Calculated properties

* InScSr, slab cut parallel to the (100) plane, ca. 7 Å thick, in the ordered crystal's own setting, outermost In sites occupied by Mg: HSEsol work function φ 2.9 eV
* Pd₂Ca₅ [#15], (001) surface, film thickness 3.8 Å: r²SCAN work function φ 2.7 eV
* AgPd₄Ca₅ [#123], (110) surface, film thickness 9.9 Å: GGA-PBEsol work function φ 3.0 eV
* PdSrSb, slab cut parallel to the (11-20) plane, approximately 9 Å thick, indexed in the unit cell of the ordered structure: HSE work function φ 4.0 eV
* VMoS₄ [#8], ultrathin sheet, 1 ML: HSE12 work function φ 6.2 eV
* MgRhZn, (001) film, about 14 Å thick (on the ordered crystal's own axes), with Cd for the outermost Mg: HSE work function φ 4.1 eV
* ScPt2In [Fm-3m], (110) surface, 11.5 Å film: BLYP work function φ 3.5 eV
* Nb₂ZrC₂, slab cut parallel to the (100) plane, ca. 10 Å thick, in the ordered crystal's own setting, outermost C sites occupied by Si: GGA-PBEsol work function φ 4.6 eV
* WIr8 [I4/mmm], (001) surface, 7.7 Å film: r²SCAN work function φ 5.4 eV
* SnInZr [#63], (001) surface, film thickness 8.3 Å: HSE work function φ 4.0 eV
* TaCr₂MnO₈, slab cut parallel to the (010) plane, approximately 10 Å thick, indexed in the unit cell of the ordered structure: HSE (remark: not the ground state) work function φ 7.1 eV
* IrRuSc₂ [#225], (110) surface, film thickness 6.7 Å: r²SCAN work function φ 4.3 eV
* Sc₃YMg₃ [#176], (0001) surface, film thickness 7.8 Å: r²SCAN work function φ 3.7 eV
* In₃AuYb₃Ge₂ [#189], (10-10) surface, film thickness 12.6 Å: GAM work function φ 3.2 eV
* tin sesquiselenide (Sn₂Se₃) [#164], ultrathin sheet, 2-layer-thick film: rev-vdW-DF2 work function φ 5.1 eV
* Ce2Ni2Sn [Immm], (001) surface, 3.9 Å film: v2-sregTM work function φ 2.4 eV
* Rh₄YGe₂ [#136], (001) surface, film thickness 7.7 Å: GGA-PBEsol work function φ 4.5 eV
* Sc₂MgB₆ [#191], (10-10) surface, film thickness 14.0 Å: GGA-PBEsol work function φ 3.8 eV
* HfGeSe [#129], (100) surface, film thickness 3.7 Å: r²SCAN (remark: doubtful) work function φ 4.5 eV
* dititanium nitride (Ti₂N) [#162], (10-11) surface, film thickness 12.9 Å: r²SCAN work function φ 3.0 eV
* Au₂La [#74], (110) surface, film thickness 9.8 Å: GGA-PBEsol work function φ 3.5 eV
* Mo₃Ti₅ [#123], (110) surface, film thickness 9.0 Å: GGA-PBEsol work function φ 4.6 eV
* AuZr₃Hf₃Sb₂ [#189], (10-10) surface, film thickness 13.3 Å: GGA-PBEsol work function φ 4.0 eV
* TiRh3 [P63/mmc], (10-10) surface, 9.4 Å film: GGA-PBEsol work function φ 4.4 eV